Computed values

compound; space group; case; method; remark; result
Mn2MgLiGeAs(001) surface; Pmm2; -; r2SCAN; may be polar; surface energy 0.8 J/m²
V4PtAu5N2; P-6m2; -; r2SCAN; the magnetic order is undecided; net moment 0.0 μB per atom
TlGeTaO5; Pna21; -; HSE06; -; "computed least direct gap 4.99 eV; computed band gap with spin-orbit coupling 4.87 eV"
TiSn3O8; Pc; (140) surface; r2SCAN; -; surface energy 1.3 J/m²